Relaxed structures from a DFT study of these cases:
- a Si vacancy with added H near the interface of Si3N4 on Si(001)
- a Si vacancy near the interface of Si3N4 on Si(001)

They can include metastable forms and reference structures, such as a clean host or a free molecule. Learned potentials proposed many of the starting structures, and made any amorphous part.

A periodic cell (H19N72Si162, charge -1), relaxed in r2SCAN:
253
Lattice="11.5491 0 0 0 11.5491 0 0.5542 0.4135 28.1478" pbc="T T T"
N 6.856 3.527 0.029
Si 6.564 8.943 0.042
N 11.396 5.024 0.09
N 6.554 10.632 0.122
H 0.106 5.983 0.287
N 4.032 3.933 0.465
N 4.15 0.21 0.57
Si 9.71 0.449 0.807
Si 9.918 4.546 0.978
Si 9.72 8.463 0.967
Si 2.473 3.459 1.149
Si 5.635 3.791 1.216
Si 2.54 11.513 1.24
Si 2.801 7.715 1.337
Si 5.638 11.403 1.414
Si 5.202 7.823 1.542
Si 9.955 2.356 2.229
Si 2.111 5.654 2.36
Si 9.757 6.375 2.378
Si 5.87 5.796 2.514
Si 9.622 10.188 2.493
Si 5.978 1.905 2.582
Si 2.145 9.627 2.587
Si 2.253 1.797 2.708
Si 5.7 9.664 2.932
Si 8.018 2.142 3.736
Si 0.161 6.03 3.72
Si 0.184 2.123 3.804
Si 7.857 6.028 3.776
Si 0.077 9.854 3.795
Si 3.953 5.752 3.901
Si 7.808 9.826 3.959
Si 4.129 1.909 4.064
Si 3.826 9.711 4.23
Si 0.155 4.08 5.133
Si 7.904 4.057 5.129
Si 0.136 0.199 5.218
Si 7.867 0.246 5.238
Si 0.128 7.889 5.179
Si 7.822 7.859 5.248
Si 4.025 3.904 5.316
Si 3.925 7.676 5.337
Si 3.981 0.099 5.506
Si 9.792 4.027 6.54
Si 9.772 0.152 6.627
Si 2.039 3.998 6.582
Si 5.996 3.999 6.58
Si 1.995 7.805 6.636
Si 5.909 7.803 6.621
Si 9.751 7.816 6.59
Si 1.988 0.171 6.707
Si 5.987 0.157 6.702
Si 2.007 2.121 8.009
Si 5.942 2.115 8.005
Si 9.762 2.124 7.951
Si 2.025 5.889 7.989
Si 5.938 5.892 7.987
Si 9.748 5.897 7.985
Si 2.032 9.729 7.989
Si 5.943 9.722 7.991
Si 9.752 9.735 7.976
Si 3.975 2.114 9.324
Si 3.986 5.898 9.319
Si 3.989 9.73 9.314
Si 7.857 2.112 9.368
Si 11.645 2.127 9.365
Si 7.818 5.851 9.396
Si 11.666 5.899 9.353
Si 7.835 9.708 9.388
Si 11.669 9.709 9.355
Si 3.968 11.679 10.605
Si 11.666 11.687 10.616
Si 7.83 0.159 10.671
Si 3.944 4.018 10.733
Si 3.994 7.799 10.708
Si 11.655 4.039 10.761
Si 7.847 7.762 10.762
Si 11.705 7.787 10.758
Si 7.745 3.958 10.858
Si 2.04 0.228 11.936
Si 5.867 11.715 11.989
Si 9.77 11.662 11.99
Si 2.042 4.015 12.114
Si 9.74 4.024 12.122
Si 5.898 7.72 12.111
Si 2.105 7.812 12.134
Si 9.78 7.755 12.126
Si 5.733 3.855 12.265
Si 9.788 2.033 13.322
Si 5.992 9.765 13.256
Si 2.093 9.87 13.301
Si 2.361 2.066 13.356
Si 9.808 9.739 13.362
Si 5.487 1.825 13.648
Si 5.835 5.823 13.604
Si 2.124 5.902 13.599
Si 9.78 5.89 13.609
Si 7.735 1.947 14.505
Si 0.296 2.038 14.511
Si 4.084 10.079 14.534
Si 7.875 9.711 14.68
Si 11.743 9.791 14.701
Si 7.79 5.803 14.938
Si 11.757 5.928 14.989
Si 3.997 5.982 15.15
H 3.836 3.09 15.486
Si 4.277 0.494 15.865
Si 7.928 11.694 15.938
Si 4.147 8.287 15.951
Si 11.722 11.769 15.966
Si 7.853 3.679 16.056
Si 11.74 3.782 16.062
Si 7.788 7.841 16.152
Si 11.866 7.997 16.237
Si 3.976 3.941 16.712
H 9.612 9.787 17.13
Si 2.099 0.347 17.305
Si 9.772 0.684 17.251
Si 9.816 3.149 17.252
Si 9.766 8.301 17.298
Si 2.403 8.731 17.367
Si 6.091 11.701 17.364
Si 5.932 8.549 17.458
Si 6.165 3.229 17.642
Si 1.823 3.384 17.727
N 6.083 10.143 18.192
N 2.203 10.34 18.188
N 1.681 1.697 18.449
N 6.289 1.558 18.452
N 2.812 7.479 18.533
N 5.689 7.392 18.738
H 6.395 6.661 18.765
N 9.824 4.01 18.851
N 6.666 4.355 18.94
N 1.338 4.589 18.941
H 11.613 7.242 18.904
H 6.815 10.104 18.911
N 4.034 5.136 19.446
Si 4.209 6.869 19.403
N 11.206 9.909 19.397
Si 9.996 11.172 19.361
Si 1.395 7.39 19.52
Si 8.247 4.082 19.649
Si 9.89 8.729 19.599
Si 11.344 4.277 19.742
Si 1.323 10.208 19.728
Si 0.835 1.404 20.009
N 8.828 10.098 20.113
N 10.728 0.886 20.201
Si 6.437 1.704 20.199
Si 5.392 4.328 20.184
Si 2.476 4.945 20.263
H 10.099 1.667 20.351
N 1.709 8.8 20.513
N 7.849 2.634 20.597
N 0.534 2.953 20.635
N 5.131 2.731 20.698
N 1.765 6.394 20.812
N 1.653 11.58 20.769
H 4.033 10.271 20.865
N 9.341 7.779 20.975
H 6.179 8.711 20.99
N 8.416 5.063 21.07
N 4.189 7.206 21.186
N 10.974 5.083 21.264
N 6.02 0.587 21.502
Si 2.616 7.778 21.514
H 6.535 5.817 21.606
Si 8.397 9.24 21.575
N 5.799 5.124 21.669
Si 9.618 6.165 21.669
N 6.667 9.253 21.703
N 3.096 4.411 21.809
N 4.02 10.415 21.877
Si 11.272 3.495 22.023
Si 8.325 3.6 21.972
Si 4.914 1.818 22.15
Si 4.301 5.732 22.206
Si 2.683 11.499 22.21
Si 5.735 10.593 22.276
N 3.2 1.599 22.359
N 9.808 2.783 22.364
H 11.605 8.783 22.48
Si 2.525 3.129 22.822
H 11.036 11.584 22.794
N 11.324 7.988 23.043
N 2.426 8.106 23.104
N 0.84 3.051 23.203
N 8.986 9.551 23.223
N 9.302 6.428 23.409
N 8.013 3.817 23.687
N 5.459 2.044 23.817
Si 9.832 8.094 23.821
N 2.116 10.86 23.792
N 10.907 11.532 23.804
N 8.239 0.953 23.856
Si 9.124 2.422 23.884
N 4.23 5.961 23.917
Si 1.125 7.448 23.919
N 6.075 10.829 23.994
N 1.372 5.805 24.086
H 4.447 7.931 24.229
Si 9.243 11.087 24.174
Si 2.686 9.269 24.307
Si 6.604 0.889 24.441
N 3.095 3.541 24.368
H 0.605 5.295 24.515
Si 8.403 5.331 24.466
Si 2.836 5.214 24.742
N 4.317 8.831 24.682
Si 12.001 2.755 24.825
Si 0.814 11.551 24.765
N 7.052 6.301 24.882
Si 5.503 5.644 25.017
N 10.294 2.519 25.055
Si 4.475 2.801 25.065
N 1.422 8.45 25.317
Si 5.574 9.776 25.275
N 1.304 1.496 25.527
N 10.11 8.401 25.548
N 5.246 4.143 25.791
N 11.956 4.095 25.891
N 8.819 10.838 25.852
N 9.117 4.881 26.005
N 11.899 10.723 26.139
N 6.584 1.008 26.188
Si 10.316 3.725 26.238
N 3.932 1.735 26.312
N 6.993 8.839 26.276
Si 11.675 9.044 26.253
Si 6.779 7.076 26.44
Si 8.83 9.225 26.35
N 2.819 5.343 26.485
N 4.756 10.582 26.508
N 5.202 6.521 26.57
Si 2.312 1.72 26.937
Si 5.04 0.633 26.998
H 4.05 10.034 26.981
Si 8.006 11.934 27.033
Si 4.446 5.065 27.071
Si 1.42 4.579 27.155
H 10.273 3.245 27.618
Si 8.584 5.074 27.676
N 7.799 6.579 27.686
Si 11.998 11.08 27.82
N 9.037 1.323 27.904
N 2.057 3.183 27.933
N 11.604 9.251 28.02
N 2.038 11.885 27.99
H 7.751 2.972 28.124
H 8.395 7.305 28.073
H 2.97 8.306 28.054
N 8.847 8.999 28.06

A periodic cell (H19N72Si162, net moment 1 μB), relaxed in r2SCAN:
253
Lattice="11.5491 0 0 0 11.5491 0 0.5542 0.4135 28.1478" pbc="T T T"
N 6.865 3.532 0.029
Si 6.567 8.953 0.044
N 11.407 5.031 0.091
N 6.565 10.641 0.127
H 0.109 5.997 0.267
N 4.04 3.935 0.464
N 4.161 0.226 0.576
Si 9.719 0.462 0.795
Si 9.928 4.562 0.98
Si 9.723 8.47 0.97
Si 2.483 3.462 1.144
Si 5.642 3.8 1.211
Si 2.553 11.522 1.239
Si 2.814 7.729 1.319
Si 5.65 11.417 1.414
Si 5.209 7.838 1.54
Si 9.97 2.374 2.215
Si 2.126 5.667 2.334
Si 9.771 6.395 2.372
Si 5.882 5.811 2.499
Si 9.631 10.21 2.477
Si 5.993 1.922 2.576
Si 2.163 9.639 2.572
Si 2.267 1.81 2.705
Si 5.713 9.679 2.926
Si 8.036 2.17 3.72
Si 0.186 6.06 3.691
Si 0.2 2.155 3.786
Si 7.869 6.055 3.757
Si 0.098 9.888 3.76
Si 3.964 5.776 3.879
Si 7.822 9.854 3.943
Si 4.145 1.937 4.054
Si 3.837 9.738 4.217
Si 0.178 4.119 5.105
Si 7.925 4.09 5.108
Si 0.166 7.928 5.129
Si 0.161 0.229 5.184
Si 7.888 0.276 5.214
Si 7.845 7.889 5.223
Si 4.042 3.936 5.296
Si 3.945 7.702 5.311
Si 4 0.126 5.488
Si 9.82 4.077 6.51
Si 9.801 7.858 6.526
Si 9.802 0.187 6.585
Si 2.057 4.042 6.556
Si 6.016 4.042 6.553
Si 5.928 7.842 6.586
Si 2.016 7.851 6.602
Si 2.006 0.208 6.679
Si 6.01 0.191 6.675
Si 9.798 2.162 7.894
Si 9.8 5.97 7.933
Si 9.797 9.763 7.913
Si 2.027 2.161 7.972
Si 5.971 2.155 7.965
Si 2.046 5.942 7.955
Si 5.964 5.942 7.953
Si 2.059 9.771 7.961
Si 5.97 9.758 7.958
Si 3.999 2.163 9.273
Si 7.902 2.159 9.301
Si 11.667 2.164 9.325
Si 4.004 5.972 9.277
Si 7.875 5.964 9.318
Si 11.7 5.959 9.331
Si 7.89 9.735 9.311
Si 11.693 9.742 9.318
Si 4.015 9.779 9.284
Si 4.007 0.191 10.563
Si 7.903 0.178 10.561
Si 11.674 0.171 10.571
Si 3.984 4.079 10.657
Si 7.868 4.068 10.709
Si 11.679 4.078 10.712
Si 7.866 7.841 10.744
Si 4.011 7.863 10.692
Si 11.724 7.845 10.75
Si 2.057 0.192 11.873
Si 5.959 0.208 11.864
Si 2.078 4.116 12.041
Si 5.89 4.089 12.03
Si 9.787 11.677 11.956
Si 9.78 4.071 12.094
Si 9.792 7.788 12.111
Si 2.128 7.884 12.128
Si 5.903 7.87 12.106
Si 2.054 2.101 13.207
Si 5.967 2.093 13.216
Si 9.81 2.057 13.272
Si 9.793 9.767 13.346
Si 2.095 9.923 13.347
Si 5.95 9.92 13.3
Si 5.894 5.929 13.523
Si 9.798 5.916 13.599
Si 2.117 5.952 13.559
H 3.3 2.07 14.024
Si 7.851 2.008 14.534
Si 11.736 2.021 14.592
Si 4.044 10.31 14.623
Si 7.861 9.752 14.671
Si 11.708 9.789 14.702
Si 7.801 5.842 14.92
Si 4.023 5.945 15
Si 11.768 5.922 14.988
Si 4.113 8.346 15.927
Si 7.852 11.714 15.941
Si 11.655 11.721 16.017
Si 7.86 3.731 16.081
Si 11.754 3.783 16.106
Si 7.766 7.872 16.133
Si 11.842 7.985 16.234
Si 4.029 0.691 16.262
Si 4.015 3.254 16.699
H 9.612 9.787 17.137
Si 9.7 0.68 17.292
Si 9.81 3.159 17.281
Si 9.74 8.297 17.3
Si 5.896 8.531 17.447
Si 2.362 8.679 17.391
Si 6.043 11.705 17.438
Si 1.984 11.793 17.436
Si 6.231 3.129 17.703
Si 1.792 3.221 17.791
N 6.057 10.119 18.189
N 2.113 10.24 18.262
N 6.42 1.494 18.528
N 1.526 1.586 18.536
N 2.775 7.419 18.529
H 6.369 6.631 18.733
N 5.652 7.351 18.7
N 9.816 3.989 18.881
H 11.594 7.165 18.895
H 6.78 10.075 18.919
N 6.676 4.307 18.959
N 1.35 4.482 18.959
N 4.034 5.078 19.43
Si 4.185 6.812 19.388
N 11.128 9.889 19.448
Si 9.915 11.15 19.421
Si 1.366 7.319 19.531
Si 9.821 8.705 19.611
Si 8.248 4.058 19.698
Si 11.338 4.229 19.776
Si 1.244 10.138 19.799
Si 0.727 1.332 20.108
N 8.733 10.057 20.112
Si 5.383 4.275 20.186
N 10.621 0.83 20.325
Si 6.471 1.663 20.268
Si 2.49 4.876 20.262
H 10.001 1.607 20.531
N 1.643 8.716 20.542
N 7.852 2.624 20.665
N 5.13 2.675 20.701
N 0.481 2.902 20.683
N 1.764 6.319 20.808
N 1.578 11.511 20.838
H 4.019 10.246 20.878
N 9.31 7.757 20.99
N 8.409 5.056 21.103
H 6.125 8.636 21.071
N 4.173 7.161 21.171
N 10.969 5.069 21.278
N 6.018 0.545 21.539
Si 2.594 7.714 21.524
H 6.532 5.773 21.592
Si 8.356 9.206 21.601
N 5.795 5.082 21.663
Si 9.616 6.153 21.691
N 3.105 4.359 21.812
N 6.63 9.201 21.753
N 4.001 10.388 21.89
Si 8.308 3.607 22.028
Si 11.257 3.496 22.068
Si 4.895 1.78 22.164
Si 4.302 5.693 22.207
Si 2.661 11.46 22.24
Si 5.712 10.556 22.31
N 3.179 1.563 22.368
N 9.793 2.802 22.42
H 11.605 8.764 22.487
Si 2.516 3.096 22.841
H 11.034 11.568 22.804
N 11.318 7.969 23.047
N 2.424 8.073 23.111
N 0.833 3.037 23.23
N 8.978 9.54 23.23
N 9.305 6.417 23.427
N 7.989 3.813 23.737
N 5.449 2.026 23.821
Si 9.831 8.085 23.833
N 2.113 10.83 23.818
N 10.905 11.522 23.815
N 8.231 0.943 23.865
Si 9.107 2.417 23.929
N 4.234 5.941 23.912
Si 1.116 7.423 23.928
N 6.063 10.812 24.017
N 1.37 5.781 24.084
H 4.45 7.915 24.246
Si 9.241 11.08 24.18
Si 2.681 9.237 24.32
Si 6.596 0.874 24.448
N 3.096 3.524 24.376
H 0.609 5.267 24.52
Si 8.403 5.332 24.493
Si 2.838 5.198 24.742
N 4.313 8.814 24.699
Si 11.988 2.737 24.85
Si 0.812 11.535 24.777
N 7.054 6.306 24.894
Si 5.507 5.638 25.019
N 10.282 2.503 25.097
Si 4.479 2.793 25.072
N 1.415 8.423 25.327
Si 5.566 9.762 25.299
N 1.304 1.481 25.537
N 10.108 8.396 25.557
N 5.25 4.138 25.794
N 11.955 4.085 25.903
N 8.821 10.836 25.858
N 9.129 4.893 26.024
N 11.903 10.707 26.149
N 6.584 1.005 26.192
N 3.934 1.729 26.318
Si 10.317 3.726 26.263
N 6.991 8.84 26.289
Si 11.676 9.03 26.264
Si 8.83 9.224 26.357
N 2.821 5.337 26.483
Si 6.774 7.076 26.452
N 4.754 10.574 26.531
N 5.199 6.519 26.571
Si 2.315 1.716 26.942
Si 5.044 0.631 27.003
H 4.039 10.037 27.003
Si 8.011 11.938 27.032
Si 4.448 5.062 27.07
Si 1.424 4.577 27.158
H 10.277 3.264 27.648
Si 8.59 5.087 27.689
N 7.794 6.584 27.7
Si 12.007 11.074 27.826
N 9.041 1.334 27.899
N 2.062 3.182 27.937
H 2.987 8.328 28.036
N 11.613 9.244 28.032
N 2.045 11.884 27.997
H 7.759 2.978 28.121
H 8.389 7.314 28.082
N 8.85 9.001 28.066

A periodic cell (H19N72Si162, net moment 1 μB), relaxed in r2SCAN:
253
Lattice="11.5491 0 0 0 11.5491 0 0.5542 0.4135 28.1478" pbc="T T T"
N 6.861 3.523 0.029
Si 6.566 8.942 0.041
N 11.401 5.022 0.096
N 6.556 10.63 0.123
H 0.103 5.985 0.282
N 4.036 3.93 0.466
N 4.153 0.21 0.572
Si 9.714 0.447 0.807
Si 9.921 4.543 0.978
Si 9.723 8.461 0.968
Si 2.478 3.454 1.148
Si 5.639 3.787 1.215
Si 2.544 11.509 1.239
Si 2.808 7.708 1.335
Si 5.641 11.4 1.414
Si 5.208 7.818 1.542
Si 9.961 2.353 2.228
Si 2.118 5.646 2.356
Si 9.763 6.372 2.379
Si 5.877 5.791 2.513
Si 9.628 10.184 2.495
Si 5.984 1.901 2.58
Si 2.151 9.62 2.584
Si 2.26 1.792 2.707
Si 5.707 9.658 2.933
Si 8.026 2.135 3.733
Si 0.17 6.022 3.716
Si 0.191 2.116 3.8
Si 7.865 6.021 3.776
Si 0.086 9.845 3.793
Si 3.959 5.743 3.897
Si 7.816 9.817 3.962
Si 4.136 1.902 4.061
Si 3.831 9.704 4.228
Si 7.913 4.048 5.127
Si 0.166 4.073 5.128
Si 0.147 0.191 5.213
Si 7.877 0.239 5.236
Si 0.142 7.878 5.175
Si 4.034 3.895 5.311
Si 3.934 7.667 5.332
Si 7.833 7.849 5.251
Si 3.99 0.092 5.502
Si 9.806 4.016 6.534
Si 9.785 0.142 6.622
Si 2.049 3.989 6.576
Si 6.005 3.99 6.575
Si 2.007 7.796 6.635
Si 5.915 7.792 6.617
Si 9.77 7.799 6.586
Si 5.995 0.148 6.697
Si 1.997 0.162 6.703
Si 9.779 2.115 7.945
Si 2.02 2.112 8.002
Si 5.955 2.107 7.999
Si 2.04 5.877 7.987
Si 5.946 5.881 7.983
Si 9.765 5.879 7.985
Si 2.047 9.722 7.986
Si 5.953 9.713 7.984
Si 9.769 9.721 7.964
Si 3.987 2.104 9.317
Si 3.997 5.888 9.32
Si 4.002 9.719 9.312
Si 11.684 9.692 9.348
Si 7.873 2.102 9.357
Si 11.663 2.117 9.363
Si 7.83 5.845 9.383
Si 11.688 5.882 9.355
Si 7.852 9.686 9.366
Si 4.003 11.674 10.6
Si 7.86 11.684 10.635
Si 11.672 11.675 10.607
Si 3.974 4 10.732
Si 4.003 7.79 10.708
Si 7.768 3.955 10.84
Si 11.677 4.018 10.772
Si 7.855 7.751 10.752
Si 11.71 7.773 10.755
Si 2.064 11.692 11.916
Si 9.779 11.64 11.981
Si 5.916 11.686 11.962
Si 2.086 4.038 12.13
Si 9.752 4.036 12.118
Si 5.908 7.71 12.104
Si 9.783 7.747 12.117
Si 2.107 7.788 12.126
Si 5.767 3.867 12.258
Si 5.998 9.752 13.25
Si 2.088 2.018 13.29
Si 9.755 2.029 13.281
Si 2.083 9.823 13.315
Si 9.803 9.726 13.359
Si 5.645 1.819 13.595
Si 5.842 5.827 13.61
Si 2.128 5.908 13.623
Si 9.779 5.895 13.61
Si 7.786 1.961 14.541
Si 4.08 10.07 14.513
Si 11.714 2.024 14.579
Si 7.874 9.706 14.679
Si 11.725 9.774 14.707
Si 7.793 5.821 14.944
Si 11.748 5.931 14.993
Si 4.003 5.993 15.155
H 3.873 3.117 15.495
Si 4.208 0.533 15.776
Si 4.131 8.292 15.947
Si 7.932 11.686 15.938
Si 11.675 11.737 15.994
Si 7.857 3.708 16.071
Si 11.724 3.799 16.084
Si 7.779 7.854 16.165
Si 11.852 7.992 16.25
Si 3.972 3.972 16.721
H 9.611 9.793 17.129
Si 2.063 0.351 17.305
Si 9.743 0.686 17.286
Si 9.808 3.157 17.275
Si 9.756 8.308 17.314
Si 6.067 11.759 17.316
Si 5.905 8.576 17.446
Si 2.39 8.735 17.367
Si 6.161 3.259 17.647
Si 1.819 3.39 17.733
N 6.002 10.196 18.133
N 2.187 10.347 18.179
N 6.268 1.582 18.433
N 1.67 1.702 18.442
N 2.805 7.485 18.526
N 5.673 7.443 18.745
H 6.424 6.765 18.838
N 9.819 4.022 18.859
N 6.664 4.372 18.944
N 1.335 4.595 18.94
H 11.61 7.248 18.903
H 6.668 10.176 18.913
N 4.033 5.148 19.438
Si 4.203 6.883 19.406
N 11.197 9.915 19.402
Si 9.985 11.174 19.388
Si 1.391 7.396 19.522
Si 9.88 8.734 19.614
Si 8.241 4.093 19.657
Si 1.316 10.215 19.733
Si 11.342 4.285 19.751
Si 0.831 1.41 20.018
N 8.82 10.102 20.129
N 10.724 0.895 20.206
Si 6.428 1.712 20.195
Si 5.387 4.339 20.188
Si 2.475 4.952 20.264
H 10.095 1.672 20.379
N 1.71 8.807 20.508
N 7.844 2.637 20.59
N 0.534 2.96 20.636
N 5.125 2.738 20.693
N 1.762 6.401 20.811
N 1.652 11.586 20.767
H 4.03 10.286 20.863
N 9.33 7.778 20.979
H 6.163 8.698 21.011
N 8.413 5.065 21.078
N 4.185 7.211 21.186
N 10.972 5.088 21.269
N 6.013 0.589 21.491
Si 2.613 7.786 21.516
H 6.536 5.819 21.617
Si 8.387 9.238 21.589
N 5.794 5.132 21.671
Si 9.615 6.167 21.678
N 6.657 9.255 21.707
N 3.096 4.416 21.806
N 4.015 10.419 21.876
Si 11.27 3.499 22.029
Si 8.323 3.598 21.975
Si 4.911 1.822 22.149
Si 4.298 5.739 22.213
Si 2.681 11.503 22.216
Si 5.729 10.597 22.279
N 3.197 1.605 22.355
N 9.806 2.779 22.36
H 11.603 8.801 22.506
Si 2.524 3.134 22.823
H 11.034 11.583 22.796
N 11.321 7.989 23.043
N 2.422 8.11 23.104
N 0.84 3.053 23.203
N 8.982 9.549 23.23
N 9.303 6.427 23.414
N 8.014 3.815 23.688
N 5.459 2.045 23.814
Si 9.832 8.093 23.828
N 2.114 10.863 23.793
N 10.905 11.531 23.807
N 8.239 0.952 23.855
Si 9.125 2.42 23.885
N 4.227 5.966 23.92
Si 1.123 7.449 23.921
N 6.072 10.834 23.994
N 1.371 5.806 24.086
H 4.445 7.932 24.232
Si 9.242 11.087 24.178
Si 2.685 9.271 24.31
Si 6.604 0.892 24.443
N 3.096 3.544 24.367
H 0.605 5.297 24.517
Si 8.402 5.33 24.47
Si 2.835 5.217 24.746
N 4.317 8.835 24.68
Si 12.003 2.757 24.828
Si 0.812 11.552 24.768
N 7.052 6.301 24.883
Si 5.503 5.646 25.019
N 10.296 2.52 25.055
Si 4.475 2.802 25.065
N 1.422 8.451 25.318
Si 5.574 9.778 25.276
N 1.305 1.497 25.528
N 10.111 8.401 25.552
N 5.246 4.144 25.791
N 11.957 4.096 25.893
N 8.819 10.839 25.855
N 9.117 4.88 26.006
N 11.899 10.723 26.142
N 6.586 1.01 26.189
Si 10.318 3.725 26.24
N 3.934 1.736 26.312
N 6.995 8.839 26.278
Si 11.677 9.044 26.256
Si 6.78 7.075 26.443
Si 8.831 9.226 26.354
N 2.82 5.343 26.489
N 4.758 10.583 26.509
N 5.203 6.521 26.573
Si 2.313 1.719 26.938
Si 5.042 0.635 26.998
H 4.051 10.035 26.982
Si 8.007 11.934 27.034
Si 4.448 5.065 27.073
Si 1.422 4.578 27.159
H 10.273 3.244 27.619
Si 8.585 5.074 27.677
N 7.8 6.578 27.688
Si 12.001 11.078 27.823
N 9.038 1.321 27.909
N 2.059 3.181 27.936
N 11.608 9.25 28.024
N 2.04 11.884 27.991
H 7.757 2.969 28.123
H 8.398 7.304 28.073
H 2.977 8.3 28.052
N 8.85 8.998 28.063
